{"compound": "Ti₃Co₄Rh", "space_group": "R3̄m, rhombohedral", "method": "PBEsol", "volume [Å³/atom]": 12.3}
{"compound": "InGeP", "space_group": "R3m, rhombohedral", "method": "PET-OMAD-S (machine-learned potential)", "formation energy [eV/atom]": 0.05}
{"compound": "CdZnTe₂", "space_group": "P4̄m2, tetragonal", "system": "+3% uniaxial strain along [110], other dimensions held", "method": "HSE06", "calculated band gap [eV]": 1.59}
{"compound": "Au₂HgSiSSe₃", "space_group": "Cm, monoclinic", "method": "r²SCAN", "remark": "doubtful: it relaxed to a cell whose proportions differ from the given one's by over 8%", "calculated smallest direct gap [eV]": 0.821}
{"compound": "Cu2Cr3SbS8", "space_group": "R-3m", "method": "PBEsol", "calculated band gap [eV]": 0.00}
{"compound": "CaLaFe₄Pb₄", "space_group": "P4/mmm, tetragonal", "method": "HSE06", "density of states within about 0.2 eV of the Fermi level [states/eV per atom]": 0.355, "spin polarisation near the Fermi level [%]": -34.52, "largest spin moment on one atom [μB]": 3.424}
{"compound": "Ba₄CaO₅", "space_group": "I4/m, tetragonal", "method": "PBEsol+D3", "calculated smallest direct gap [eV]": 1.988}
{"compound": "Mo₂V₂S₃Te₅", "space_group": "P3m1, trigonal", "method": "LDA", "calculated band gap [eV]": 0.00}
{"compound": "LaYAg₃Zn", "space_group": "Cm, monoclinic", "method": "WC", "density of states within about 0.2 eV of the Fermi level [states/eV per atom]": 0.712}
{"compound": "Cr₂VNb₂N₅", "space_group": "P1, triclinic", "system": "P1 order", "method": "MACE-MPA-0 (machine-learned potential)", "bulk modulus [GPa]": 210}
{"compound": "InCrBF6", "space_group": "P1", "system": "spins up-up-down", "method": "PBEsol", "largest spin moment on one atom [μB]": 3.573, "energy relative to the parallel start [meV per Cr atom]": -0.075}
{"compound": "HfCo4Zn2Ge", "space_group": "P4/mmm", "system": "on the lattice of HfRu4Zn2Ge", "method": "PBEsol", "magnetic moment [μB/atom]": 0.02}